{"formula": "NbWS₃Se", "sg": "No. 156", "case": "neutral selenium monovacancy (site 1 of 2), cell size N_atoms = 48", "xc": "GFN1-xTB (tight binding)", "remark": "doubtful: it relaxed to a cell whose proportions differ from the given one's by over 8%", "density of states within about 0.4 eV of the Fermi level [states/eV per atom]": 0.539}
{"formula": "Sr₃P₂ (tristrontium diphosphide)", "sg": "No. 164", "case": "(101̄0)-oriented surface, thickness t = 17.6 Å", "xc": "HISS+SOC", "ionization potential [eV]": 3.87}
{"formula": "Ti₃PtSe₆", "sg": "No. 148", "case": "neutral selenium monovacancy, 30-atom supercell, elemental reference states", "xc": "DFT-HSE06", "remark": "doubtful: it includes the strain energy of another functional's geometry", "formation energy [eV]": 2.41}
{"formula": "Sc₅RuPd₄", "sg": "No. 123", "xc": "DFT-PBEsol", "remark": "without LO-TO splitting", "highest zone-center phonon frequency [cm⁻¹]": 308}
{"formula": "ZrRuFeSn", "sg": "F-43m", "case": "neutral Sn vacancy, 32-atom cell", "xc": "DFT (LDA)", "net spin moment of the cell [μB]": 1.942, "largest spin moment on one atom [μB]": 0.381}
{"formula": "Ir₃Co", "case": "thin film exposing the (100) face, ≈8 Å thick, Co → Ni substitution at the outermost Co sites", "xc": "DFT-r2SCAN", "density of states within about 0.2 eV of the Fermi level [states/eV per atom]": 1.116, "spin polarisation near the Fermi level [%]": -20.85, "largest spin moment on one atom [μB]": 2.056}
{"formula": "Zr₃MoRh₂", "sg": "No. 123", "case": "niobium atom occupying a zirconium lattice site (14-fold site), 1 out of 12", "xc": "r2SCAN-L", "density of states within about 0.4 eV of the Fermi level [states/eV per atom]": 0.689}
{"formula": "BaCoGa₄", "sg": "No. 51", "case": "copper atom occupying a cobalt lattice site, 1 out of 4", "xc": "DFT (LDA)", "density of states within about 0.4 eV of the Fermi level [states/eV per atom]": 0.424}
{"formula": "CdSn₃Se₄(101̄0) slab", "sg": "No. 166", "case": "thickness t = 3.6 Å", "xc": "DFT-PBEsol", "remark": "doubtful: the gap is so narrow that the bands may be crossed or inverted", "calculated smallest direct gap [eV]": 0.108}
{"formula": "Sc₂Se₃ (scandium sesquiselenide)", "sg": "No. 164", "case": "2D form, layer number N = 1", "xc": "rev-vdW-DF2", "formation energy [eV per atom]": -1.65}
{"formula": "zero-dimensional perovskite Cs4PbBr6", "sg": "R-3c", "case": "In substituting for Pb, 1 in 4", "xc": "DFT (LDA)", "net spin moment of the cell [μB]": 1, "largest spin moment on one atom [μB]": 0.488}
{"formula": "YTaAl(100) slab", "sg": "No. 129", "case": "thickness t = 4.1 Å", "xc": "r2SCAN+SOC", "remark": "doubtful: it includes the strain energy of another functional's geometry", "surface energy [J/m²]": 1.64}